DFT results

## gas-phase reaction InH2(SiH3) → InH + SiH4
ωB97M-V//PBE0-D3(BJ) results
remark: not checked against measurements
reaction Gibbs free energy at 298 K and 1 bar: -2 kJ/mol
reaction Gibbs free energy at 500 K and 1 bar: -21 kJ/mol
reaction Gibbs free energy at 700 K and 1 bar: -40 kJ/mol

## the gas-phase reaction [Ga(SiH3)3]2 → 2 Ga(SiH3)3
ωB97M-V//PBE0-D3(BJ) results
remark: not checked against measurements
reaction Gibbs free energy at 298 K and 1 bar: 31 kJ/mol
reaction Gibbs free energy at 500 K and 1 bar: -9 kJ/mol
reaction Gibbs free energy at 700 K and 1 bar: -48 kJ/mol